DFT results

| Crystal | Space group | Case | experiment | Functional | Remark | Result |
|---|---|---|---|---|---|---|
| ZnSnAs2 | R3m | - | ZnSnAs2 (chalcopyrite, I-42d): thermal conductivity 15 W/(m K) (300 K) | DFT (r2SCAN) | - | lowest Γ-point phonon frequency excluding acoustic modes (imaginary reported as negative) 49.29 cm-1; orientation-averaged phonon thermal conductivity at room temperature 14.32 W m-1 K-1; κ_L (⊥ c, 300 K) 16.90 W m-1 K-1; lattice contribution to the c-axis thermal conductivity at room temperature 9.157 W m-1 K-1; isotopically pure lattice thermal conductivity κ_pure at room temperature, averaged over x, y and z 14.74 W m-1 K-1 |
| NbCoO3 | R-3 | - | - | DFT-PBEsol | - | lowest Γ-point phonon frequency excluding acoustic modes (imaginary reported as negative) 130.9 cm-1 |
| Mg2SrWO6 | C2/m | - | - | DFT (r2SCAN) | - | E_form -2.74 eV atom⁻¹ |
| CoTaSi | F-43m | - | - | hybrid DFT (HSE06) | - | lattice constant a 5.573 Å; density 10.29 g cm⁻³; mean nearest-neighbour (NN) spacing 2.413 Å; avg. distance from Ta to its 4 NNs 2.413 Å |
| Pt4NiAu | P4/mmm | - | - | DFT-PBEsol | - | cell volume per atom 14.6 Å3/atom |
| NiRu3Mo2 | P3m1 | +0.75% shear deformation between [11-20] and [1-100] | - | DFT-PBEsol | - | lowest Γ-point phonon frequency excluding acoustic modes (imaginary reported as negative) 66.81 cm-1 |
| Ba2OsBiO6 | R-3 | at 3 GPa | - | HISS | not the ground state | calculated energy gap 2.70 eV |
| GaGe3C3N | Pm | on the lattice of GaSi3C3N | - | B3PW91 | - | calculated energy gap 3.59 eV |